At the PBEsol level, ScNbSn (P4/nmm) shows a mean atomic volume of 21.0 Å^3/atom.